An In atom (bonded to 5 O at 2.07 to 2.33 Å) (the higher in coupling of 2 such) in amorphous InGaZnO4 quenched at 270 K/ps (pristine structure from quench run 4) was studied in r2SCAN with semicore states (remark: such values missed their lab check, which had only other elements; a learned potential made the glass), where its ¹¹⁵In nuclear quadrupole coupling constant (C_Q) equals 470 MHz.
The reaction O-H* + HfCp2Me2 → O-Hf(C5H5)2Me* + CH4 (first ligand exchange) on hydroxylated m-HfO2(-111) with 2.3 terminal and 2.3 bridging OH groups per nm² (cell cross-section 1.31 nm² parallel to the surface) was studied in r2SCAN+rVV10, where its net Bader charge of the reacting O atom at the saddle point equals -1.31 e, its net Bader charge of the reacting H atom at the saddle point equals 0.49 e, its net Bader charge of the reacting Hf atom at the saddle point equals 2.24 e and its net Bader charge of the reacting C atom at the saddle point equals -0.45 e.
Within CCSD(T)//ωB97X-D3(BJ), gaseous CdCl2 (name: cadmium dichloride) (remark: not checked against measurements) is found to have an adiabatic IP of 11.36 eV, an E(neutral) − E(anion) with both at the neutral equilibrium geometry of 0.61 eV, an adiabatic electron affinity (EA_a) of 1.51 eV and a first VDE of the corresponding monoanion of 2.64 eV.
Within rev-vdW-DF2, the reaction ScCl* → Sc* + Cl* on Sc/Si-terminated ScSi(010) (axes c < a < b) (remark: this method missed its lab check; the program warned about an electronic state) is found to have an activation energy from the adsorbed reactant of 0.74 eV.
Within optB88-vdW//rev-vdW-DF2, the reaction MoO2Cl2* + Si* → MoO2Cl* + SiCl* on Si-terminated Mo3Si(110) (remark: the same calculation in rev-vdW-DF2 missed its lab check; the barrier may be too low, as DFT didn't follow the whole path) is found to have an E_act vs. separately adsorbed reactants of 0.82 eV.
Within r2SCAN+rVV10//rev-vdW-DF2, MoO2F2 on Mo(111) (remark: the same calculation in rev-vdW-DF2 missed its lab check) is found to have a ΔE_ads (negative for stable adsorption) of -6.21 eV and a formation energy (reference phases: Mo(s), HF(g), H2O(g), H2(g)) of -6.44 eV.
Within r2SCAN+rVV10, Pt(MeCp)Me3 adsorbed on hydroxylated hexagonal La2O3(0001), with 10.0 OH per nm² (coverage 0.83 per nm², intact) (remark: not checked against measurements; one of several forms of this termination; the surface is metastable, as it has a lower form) is found to have a binding energy to the surface (negative if bound) of -0.83 eV.
wurtzite GaN with compensating vacancies on 2.08% of the cation sites and compensating vacancies on 2.08% of the N sites (stress-free, Ga47N47 cell, single domain) was studied in r2SCAN+rVV10, where its C11 equals 332 GPa, its C12 equals 126 GPa, its C13 equals 91 GPa, its C33 equals 364 GPa and its C44 equals 87 GPa.
Within r2SCAN+rVV10, Ga-doped rutile TiO2 with 2 Ga replacing Ti and 1 O vacancy per 8 formula units (lowest-energy arrangement considered, (101) film with in-plane lattice parameters fixed to those of IrO2, SG P1) (remark: not checked against measurements; for one orientation of the dopants) is found to have a fractional contribution of oxygen to the valence band edge of 0.99, a CBM Ti fraction of 0.87, a CBM O fraction of 0.07 and a CBM Ga fraction of 0.05.
Within RPBE on rescaled rev-vdW-DF2 geometries, a single B-for-Cu substitution 3.5 Å under the terminating Al plane of θ-CuAl2(001) (remark: the same calculation in rev-vdW-DF2 missed its lab check on pure metals) is found to have a formation energy of substitutional B at the Cu site relative to BH3(g) − 3/2 H2(g) and Cu(s) of 0.69 eV.
Within r2SCAN+rVV10, Mg-doped wurtzite ZnO with Mg on 16.7% of cation sites ((0001) thin film under 0% biaxial strain, one quasirandom Zn40Mg8O48 supercell) (remark: not checked against measurements) is found to have an open-circuit longitudinal sound velocity along the c axis of 6.67 km s⁻¹.
Within r2SCAN, the antipolar Pbca phase of Hf0.5Zr0.5O2 (epitaxially strained to the (111) plane of the polar phase at +1% biaxial strain, in its own lowest-energy orientation, single Hf16Zr16O64 SQS) (remark: not checked against measurements) is found to have a ΔE relative to the polar Pca2_1 film of -7.3 meV per formula unit.
H on O's site in a stack of amorphous Al2O3 between Mo(110) electrodes with 6.2 more O per nm² (1.0 Å from the electrode's outer plane at interface 1, at a site bonded to 1 Al + 3 Mo, 8.9×10¹³ per cm²) was studied in HSE06 (remark: one site in one model), where its change in the electrode's Bader electron count caused by the defect equals 0.67 and its QTAIM atomic charge of H equals -0.48 e.
Within r2SCAN + T-matrix and Boltzmann transport, a P substitutional on O in sapphire (Al2O3) (P relaxed into a vacancy–P_i-like complex with q = +5, phonon–electron scattering omitted, directional avg.) (remark: this method missed its lab check on dopants that give free carriers; the defect's scattering is probably a little low) is found to have a κph (T = 300 K, n_def = 1 × 10¹⁷ cm⁻³) of 39.5 W/m·K, a κ_lat(300 K) at a defect concentration of 1×10¹⁸ cm⁻³ of 39.1 W/m·K, a 300 K lattice thermal conductivity at a defect density of 1E19 cm-3 of 36.2 W/m·K, a κph (T = 300 K, N_def = 1 × 10²⁰ cm⁻³) of 23.8 W/m·K and a kL (300 K, defect conc. 1e21 cm⁻³) of 10.7 W/m·K.
polar orthorhombic (Pca21) Hf0.5Zr0.5O2 with Ce on 6.25% of the cation sites (+1% biaxially strained (001) film, disorder represented by a single Hf15Zr15Ce2O64 SQS, concerted polarization flip, polar and spacer layers exchanging roles) was studied in PBEsol (remark: not checked against measurements), where its relative energy of the reversed state (initial state = 0, dopants not redistributed) equals -0.2 meV per formula unit and its c-axis spontaneous polarization, half the polarization change on switching equals 48.3 μC cm⁻².
Sb on Si's site in beta-Si3N4 (space group P63/m) (net spin 1 μB at charge 0 and 0 μB at charge -1, in a metastable form at charge 0) was studied in DD-r2SCAN (remark: it has rearranged away from the named sites; one charge is never the lowest (negative U)), where its ΔQ (0/-1) equals 1.11 amu^½ Å and its peak atomic displacement for the 0/-1 charge-state pair equals 0.11 Å.
interstitial O in amorphous In-Ga-Zn oxide (In:Ga:Zn = 2:1:2) (at a site where it rests at charge 0 as a peroxide ion, with O bonded to Zn at 2.10 Å, In at 2.20 Å, In at 2.21 Å, and O bonded to In at 2.28 Å, In at 2.41 Å, In at 2.51 Å, Fermi level at the conduction band minimum, against ½O2) was studied in DD-PBE0 (remark: a learned potential made the glass; not checked against measurements, and a related check on crystals missed; a single hole may be bound too weakly; one site in one model), where its formation energy at charge -1 equals 0.34 eV.
vapor-phase CoF2(OH) splitting into neutral CoF2 and OH fragments was studied in ωB97M-V//ωB97X-D3(BJ) (remark: not checked against measurements), where its bond dissociation energy at 0 K equals 2.00 eV.
Within PW6B95-D3(BJ)//ωB97X-D3(BJ), the gas-phase abstraction Ru(cymene)(chd) + H → Ru(cyclo[C(CH(CH3)2)CHCHC(CH2)CHCH])(chd) + H2 (chd: 1,3-cyclohexadiene, cymene: p-cymene) (remark: the same calculation in ωB97M-V missed its lab check on activation energies) is found to have an enthalpy of the doublet transition state relative to the separated reactants at 298 K of 13.6 kJ mol⁻¹.
The band of the Si-Si stretch of SiH2 bonded to C and Si (mixed with the motion of the slab's own bonds; one mode per cell) at the reacting site after the step SiH3CH3(g) → SiH2CH3* + H* (at an adatom and the nearest rest atom (bare Si and bare Si)) on clean Si(111)-2×2 with adatoms (1.5 nm² cell) was studied in PBEsol (remark: the product may have lower forms), where its wave number (harmonic) equals 438 cm^-1.
substitutional gadolinium at the Hf site in the 180° polarization domain wall lying on (010) in Pca2_1 HfO2 (Pbca-like wall, tetragonal mode reversed, polar layers in registry, charge state -1, defect at (0, 0, 0) in the nonpolar parent cell, one defect per 53 Å² of wall) was studied in HSE06 on r2SCAN+rVV10 geometries (remark: not checked against measurements; uncorrected for its images' field, which can attract the wall), where its defect binding energy at the domain wall, where positive values favour binding equals 0.054 eV and its unsigned energy difference of the defect between the two domains equals 0.001 eV.
The etch step *WOCl2 + *Cl → WOCl3(g) (the W is an adatom, and takes Cl from the terrace) on W(110) with 3.5 Cl per nm² on its terrace (1.13 nm² cell) was studied in rev-vdW-DF2//r2SCAN+rVV10 (remark: not checked against measurements; the open-shell product is less sure; the product is barely a minimum), where its product desorption energy equals 4.85 eV.
Within r2SCAN+rVV10//rev-vdW-DF2, the reaction Sc(N(CH3)2)2* → Sc(CH3NCH2)(N(CH3)2)* + H* on Al/Sc-terminated Al3Sc(111) (remark: the same calculation in rev-vdW-DF2 missed its lab check) is found to have an activation energy from the adsorbed reactant of 0.89 eV.
The reaction O-H* + HfCl4 → O-HfCl3* + HCl at a full inhibitor layer of benzotriazole (bound by benzotriazole + OH* → C6H4N3* + H2O; 2.1 per nm²), less one molecule per cell, on amorphous SiO2 film surface with an areal OH density of 4.1/nm² (cell footprint 1.45 nm²) was studied in r2SCAN+rVV10 (remark: one patch of a glass that a learned potential made; the reference layer relaxed to a lower form; the slab has a lower form), where its net Bader charge of the reacting O atom at the TS equals -1.49 e, its net Bader charge of the reacting H atom at the TS equals 0.45 e, its net Bader charge of the reacting Hf atom at the TS equals 2.53 e and its net Bader charge of the reacting Cl atom at the TS equals -0.48 e.
Within rev-vdW-DF2, the surface reaction CCHCHCHC_ads → CHCHCHC_ads + C_ads over Rh(111) is found to have a C–C separation in the transition state of the bond undergoing scission of 2.31 Å, an absolute value of the transition-state imaginary frequency, frozen slab of 150 cm^-1, a net charge on the adsorbate at the saddle point (Bader partitioning) of -0.70 e and a ZPE difference between transition state and initial state of -0.07 eV.
the gas-phase dissociative electron attachment e⁻ + InCl2(NEt2) → InCl2 + NEt2⁻ was studied in ωB97M-V//ωB97X-D3(BJ) (remark: not checked against measurements), where its Eth (thermochemical, 0 K) equals 1.72 eV.
an adatom of Cl on free-standing monolayer SnSe (puckered) was studied in dielectric-dependent range-separated hybrid r2SCAN (remark: such values missed their lab check), where its ε(−1/+1) − Ev equals 0.70 eV, its Ec − ε(−1/+1) equals 1.49 eV and its vacuum-referenced (+1/-1) charge transition level equals -4.38 eV.
Within HSE06, the As-for-Si substitution at an undercoordinated Si site (three Si–N back bonds, one dangling bond) near the interface in SiO2-capped Si3N4 (2.0 Å into the a-Si3N4 from interface 1) (remark: one site in one model; not checked against measurements) is found to have a passivation reaction energy (negative if exothermic) exchanging atoms with grey As and Si (Fermi level at mid-gap of amorphous Si3N4) of 0.76 eV.
Within r2SCAN, SiGe (F-43m) with Al on 1.56% of the Ge sites (3.7×10²⁰ cm⁻³) (ordered alloy, periodic array of neutral dopants, at the undoped r2SCAN lattice, no spin-orbit coupling) (remark: not checked against measurements) is found to have an Ω_cell × rms hole–dopant matrix element Mkk′ for k and k′ 0.49 Å⁻¹ apart at 0.26 eV from the band edge of 47 eV Å³.
Al(C2H5)3 coadsorbed with a pre-existing Cp adlayer (1.8 per nm²) on Al/Ni-terminated NiAl(110) (1.64 nm² of surface per periodic cell) was studied in rev-vdW-DF2 (remark: this method missed its lab check on clean surfaces; the clean surface's cell may differ in width), where its E_ads − E_ads(clean surface), positive if weaker equals -0.01 eV.
Within ωB97M-V//ωB97X-D3(BJ), gaseous Zr(vinyl)(OMe)3 (name: trimethoxo(vinyl)zirconium) is found to have a ΔE for cation relaxation from the neutral equilibrium structure of -1.02 eV.
the reaction CH3CH2CH2C* → CH3CH2CHC* + H* on Ru(0001) was studied in RPBE//rev-vdW-DF2 (remark: not checked against measurements), where its reaction energy E_rxn, non-interacting separate adsorbates equals -0.08 eV.